formula	space group	method	calculated minimum direct energy gap [eV]
cubic Cs4S4Sn	P-43m, #215	r²SCAN	2.904